Simulation summary

Within DFT (PBEsol), wurtzite GaN with Zn on 4.17% of the cation sites and Nb on 2.08% of the cation sites (stress-free, one quasi-random Ga45Zn2NbN48 cell, single domain) (remark: the same calculation in r2SCAN+rVV10 missed its lab check) is found to have a piezoelectric strain coefficient d33 of 3.0 pm/V, a piezoelectric strain coefficient d31 of -1.5 pm/V, a piezoelectric strain coefficient d15 of -3.2 pm/V and a d33,f (clamped film, along c) of 2.16 pm/V.
Within HSE06 hybrid DFT, polar orthorhombic (Pca21) ZrO2 with Ga on 6.25% of the cation sites and F on 3.12% of the anion sites (0 GPa, Zr30Ga2O62F2 quasirandom supercell, single configuration, single domain, 1-axis on the long axis, 3-axis on the polarization vector as defined from cubic fluorite) (remark: not checked against measurements) is found to have a piezoelectric strain coefficient d33 of -1.5 pm/V, a piezoelectric strain coefficient d31 of -6.8 pm/V, a piezoelectric strain coefficient d32 of -2.2 pm/V, a piezoelectric strain coefficient d15 of -7.8 pm/V, a piezoelectric strain coefficient d24 of 8.9 pm/V and a d33,f (clamped film, along c) of -3.68 pm/V.
wurtzite GaN with Zn on 8.33% of the cation sites and O on 8.33% of the anion sites (stress-free, one quasi-random Ga44Zn4N44O4 cell, single domain) was studied in r2SCAN+rVV10 (remark: this method missed its lab check), where its piezoelectric strain coefficient d33 equals 2.9 pm/V, its piezoelectric strain coefficient d31 equals -1.5 pm/V, its piezoelectric strain coefficient d15 equals -3.5 pm/V and its d33,f (clamped film, along c) equals 2.14 pm/V.
Within r2SCAN+rVV10, wz-AlN:Ca,Si with 25% Ca and 25% Si as percentages of all cation sites (0 GPa, Al24Ca12Si12N48 quasirandom supercell, single configuration, one polar domain) (remark: this method missed its lab check; functionals disagree widely) is found to have a piezoelectric strain coefficient d33 of 6.2 pm/V and a d33,f (clamped film, along c) of 3.78 pm/V.
polar orthorhombic (Pca21) Hf0.5Zr0.5O2 with La on 3.12% of the cation sites and F on 1.56% of the anion sites (0 GPa, Zr16Hf15LaO63F quasirandom supercell, single configuration, single domain, 1-axis on the long axis, 3-axis on the polarization vector as defined from cubic fluorite) was studied in DFT-LDA (remark: not checked against measurements), where its piezoelectric strain coefficient d33 equals -3.3 pm/V, its piezoelectric strain coefficient d31 equals -1.2 pm/V, its piezoelectric strain coefficient d32 equals -2.1 pm/V, its piezoelectric strain coefficient d15 equals -1.9 pm/V, its piezoelectric strain coefficient d24 equals 8.6 pm/V and its d33,f (clamped film, along c) equals -4.49 pm/V.
polar orthorhombic (Pca21) HfO2 with Nb on 6.25% of the cation sites and N on 3.12% of the anion sites (0 GPa, Hf30Nb2O62N2 quasirandom supercell, single configuration, single domain, 1-axis on the long axis, 3-axis on the polarization vector as defined from cubic fluorite) was studied in r2SCAN+rVV10 (remark: not checked against measurements), where its piezoelectric strain coefficient d33 equals -1.7 pm/V, its piezoelectric strain coefficient d31 equals -3.5 pm/V, its piezoelectric strain coefficient d32 equals -2.2 pm/V, its piezoelectric strain coefficient d15 equals -3.3 pm/V, its piezoelectric strain coefficient d24 equals 7.4 pm/V and its d33,f (clamped film, along c) equals -3.38 pm/V.
Within HSE06 hybrid DFT, Si- and Sn-codoped o-HfO2 (Pca2₁), Si at 3.12% and Sn at 3.12% of the cation sublattice (0 GPa, Hf30SiSnO64 quasirandom supercell, single configuration, single domain, 1-axis on the long axis, 3-axis on the polarization vector as defined from cubic fluorite) (remark: not checked against measurements) is found to have a piezoelectric strain coefficient d33 of -3.1 pm/V, a piezoelectric strain coefficient d31 of -9.6 pm/V, a piezoelectric strain coefficient d32 of -0.8 pm/V, a piezoelectric strain coefficient d15 of -10.4 pm/V, a piezoelectric strain coefficient d24 of 6.9 pm/V and a d33,f (clamped film, along c) of -4.77 pm/V.
Pca2_1 Hf0.5Zr0.5O2:(Y,Ge) with 6.25% Y and 3.12% Ge on the cation sublattice and 1.56% charge-compensating V_O on the O sublattice (0 GPa, Zr15Hf14Y2GeO63 quasirandom supercell, single configuration, single domain, 1-axis on the long axis, 3-axis on the polarization vector as defined from cubic fluorite) was studied in HSE06 hybrid DFT (remark: not checked against measurements; functionals disagree widely), where its piezoelectric strain coefficient d33 equals -0.5 pm/V and its d33,f (clamped film, along c) equals -2.00 pm/V.
Within r2SCAN+rVV10, Te-alloyed polar Pca2₁ Hf0.5Zr0.5O2 with Te on 3.12% of cation sites (0 GPa, Zr16Hf15TeO64 quasirandom supercell, single configuration, single domain, 1-axis on the long axis, 3-axis on the polarization vector as defined from cubic fluorite) (remark: not checked against measurements) is found to have a piezoelectric strain coefficient d33 of -2.0 pm/V, a piezoelectric strain coefficient d31 of -2.7 pm/V, a piezoelectric strain coefficient d32 of -2.2 pm/V, a piezoelectric strain coefficient d15 of -2.7 pm/V, a piezoelectric strain coefficient d24 of 7.3 pm/V and a d33,f (clamped film, along c) of -3.52 pm/V.
the wurtzite polymorph of Al0.75Sc0.25N with P substituting for 4.17 of every 100 anions (0 GPa, Al36Sc12P2N46 quasirandom supercell, single configuration, one polar domain) was studied in HSE06 hybrid DFT (remark: the same calculation in r2SCAN+rVV10 missed its lab check), where its piezoelectric strain coefficient d33 equals 11.8 pm/V, its piezoelectric strain coefficient d31 equals -4.4 pm/V, its piezoelectric strain coefficient d15 equals -2.4 pm/V and its d33,f (clamped film, along c) equals 7.82 pm/V.
Pca2_1 ZrO2:(Gd,Ge) with 12.5% Gd and 6.25% Ge on the cation sublattice and 3.12% charge-compensating V_O on the O sublattice (0 GPa, Zr26Gd4Ge2O62 quasirandom supercell, single configuration, single domain, 1-axis on the long axis, 3-axis on the polarization vector as defined from cubic fluorite) was studied in r2SCAN+rVV10 (remark: not checked against measurements; the polar phase is strongly distorted; functionals disagree widely), where its piezoelectric strain coefficient d33 equals -2.7 pm/V and its d33,f (clamped film, along c) equals -1.95 pm/V.
wz-Al0.67Sc0.33N:Mg,Ti with 8.33% Mg and 8.33% Ti as percentages of all cation sites (0 GPa, Al24Sc16Ti4Mg4N48 quasirandom supercell, single configuration, one polar domain) was studied in DFT (PBEsol) (remark: the same calculation in r2SCAN+rVV10 missed its lab check; uncertain, as one strain is very soft; functionals disagree widely), where its piezoelectric strain coefficient d33 equals 416.5 pm/V.
Within r2SCAN meta-GGA, wurtzite ZnO with Li on 25% of the cation sites and B on 25% of the cation sites (stress-free, one quasi-random Zn24Li12B12O48 cell, single domain) (remark: the same calculation in r2SCAN+rVV10 missed its lab check) is found to have a piezoelectric strain coefficient d33 of 16.0 pm/V, a piezoelectric strain coefficient d31 of -7.8 pm/V, a piezoelectric strain coefficient d15 of -8.2 pm/V and a d33,f (clamped film, along c) of 8.13 pm/V.
Within HSE06 hybrid DFT, wz-GaN:Be,Sn with 8.33% Be and 8.33% Sn as percentages of all cation sites (0 GPa, Ga40Be4Sn4N48 quasirandom supercell, single configuration, one polar domain) (remark: the same calculation in r2SCAN+rVV10 missed its lab check) is found to have a piezoelectric strain coefficient d33 of 2.8 pm/V, a piezoelectric strain coefficient d31 of -1.4 pm/V, a piezoelectric strain coefficient d15 of -2.9 pm/V and a d33,f (clamped film, along c) of 2.07 pm/V.
Within r2SCAN+rVV10, Pca2_1 Hf0.5Zr0.5O2:(Al,Gd) with 6.25% Al and 6.25% Gd on the cation sublattice and 3.12% charge-compensating V_O on the O sublattice (0 GPa, Hf14Zr14Al2Gd2O62 quasirandom supercell, single configuration, single domain, 1-axis on the long axis, 3-axis on the polarization vector as defined from cubic fluorite) (remark: not checked against measurements; uncertain, as one strain is very soft; functionals disagree widely) is found to have a piezoelectric strain coefficient d33 of -7.5 pm/V.
Within HSE06 hybrid DFT, wz-AlN:Sr,Ge with 4.17% Sr and 4.17% Ge as percentages of all cation sites (0 GPa, Al44Sr2Ge2N48 quasirandom supercell, single configuration, one polar domain) (remark: the same calculation in r2SCAN+rVV10 missed its lab check) is found to have a piezoelectric strain coefficient d33 of 5.6 pm/V, a piezoelectric strain coefficient d31 of -2.2 pm/V, a piezoelectric strain coefficient d15 of -3.3 pm/V and a d33,f (clamped film, along c) of 4.22 pm/V.
wurtzite Al0.75Sc0.25N doped with 4.17% La on the cation sites (0 GPa, Al34Sc12La2N48 quasirandom supercell, single configuration, one polar domain) was studied in r2SCAN meta-GGA (remark: the same calculation in r2SCAN+rVV10 missed its lab check), where its piezoelectric strain coefficient d33 equals 12.6 pm/V, its piezoelectric strain coefficient d31 equals -4.9 pm/V, its piezoelectric strain coefficient d15 equals -3.8 pm/V and its d33,f (clamped film, along c) equals 7.84 pm/V.
Within r2SCAN+rVV10, AlN (wurtzite), Sc content 50% of all cation sites, adjacent basal planes filled in turn by Sc (monodomain state, Al24Sc24N48 cell at its equilibrium lattice parameters) is found to have a piezoelectric strain coefficient d33 of 15.0 pm/V, a piezoelectric strain coefficient d31 of -6.3 pm/V, a piezoelectric strain coefficient d15 of -4.9 pm/V and a d33,f (clamped film, along c) of 7.68 pm/V.
Within HSE06 hybrid DFT, polar orthorhombic (Pca21) Hf0.5Zr0.5O2 with Nb on 12.5% of the cation sites and N on 6.25% of the anion sites (stress-free, one quasi-random Hf14Zr14Nb4O60N4 cell, single domain, axis 1 the long one and 3 along the polarization as counted from fluorite) (remark: not checked against measurements) is found to have a piezoelectric strain coefficient d33 of -1.0 pm/V, a piezoelectric strain coefficient d31 of -6.1 pm/V, a piezoelectric strain coefficient d32 of -2.3 pm/V, a piezoelectric strain coefficient d15 of -5.5 pm/V, a piezoelectric strain coefficient d24 of 7.6 pm/V and a d33,f (clamped film, along c) of -3.18 pm/V.
Within HSE06 hybrid DFT, wurtzite Al0.75Sc0.25N with 12.5% Mg on the cation sublattice compensated by V_N on 4.17% of N sites (0 GPa, Al30Sc12Mg6N46 quasirandom supercell, single configuration, one polar domain) (remark: the same calculation in r2SCAN+rVV10 missed its lab check) is found to have a piezoelectric strain coefficient d33 of 24.4 pm/V, a piezoelectric strain coefficient d31 of -8.4 pm/V, a piezoelectric strain coefficient d15 of -2.4 pm/V and a d33,f (clamped film, along c) of 13.92 pm/V.
Within DFT-LDA, polar o-HfO2 with 6.25% of the cations replaced by Pb and 3.12% of the O sites left vacant as compensation (0 GPa, Hf30Pb2O62 quasirandom supercell, single configuration, single domain, 1-axis on the long axis, 3-axis on the polarization vector as defined from cubic fluorite) (remark: not checked against measurements) is found to have a piezoelectric strain coefficient d33 of -2.4 pm/V, a piezoelectric strain coefficient d31 of -1.7 pm/V, a piezoelectric strain coefficient d32 of -2.9 pm/V, a piezoelectric strain coefficient d15 of -1.7 pm/V, a piezoelectric strain coefficient d24 of 6.8 pm/V and a d33,f (clamped film, along c) of -3.94 pm/V.
Within HSE06 hybrid DFT, wurtzite GaN with Zn on 25% of the cation sites and Si on 25% of the cation sites (stress-free, one quasi-random Ga24Zn12Si12N48 cell, single domain) (remark: the same calculation in r2SCAN+rVV10 missed its lab check) is found to have a piezoelectric strain coefficient d33 of 2.6 pm/V, a piezoelectric strain coefficient d31 of -1.3 pm/V, a piezoelectric strain coefficient d15 of -2.6 pm/V and a d33,f (clamped film, along c) of 1.95 pm/V.
Within HSE06 hybrid DFT, wz-GaN:Mg,Mo with 12.5% Mg and 4.17% Mo as percentages of all cation sites (0 GPa, Ga40Mg6Mo2N48 quasirandom supercell, single configuration, one polar domain) (remark: the same calculation in r2SCAN+rVV10 missed its lab check) is found to have a piezoelectric strain coefficient d33 of 3.7 pm/V, a piezoelectric strain coefficient d31 of -1.6 pm/V, a piezoelectric strain coefficient d15 of -2.7 pm/V and a d33,f (clamped film, along c) of 2.78 pm/V.
Within r2SCAN+rVV10, wz-Al0.67Sc0.33N:Zn,Ti with 2.08% Zn and 2.08% Ti as percentages of all cation sites (0 GPa, Al30Sc16TiZnN48 quasirandom supercell, single configuration, one polar domain) (remark: this method missed its lab check) is found to have a piezoelectric strain coefficient d33 of 25.3 pm/V, a piezoelectric strain coefficient d31 of -8.9 pm/V, a piezoelectric strain coefficient d15 of -2.3 pm/V and a d33,f (clamped film, along c) of 13.29 pm/V.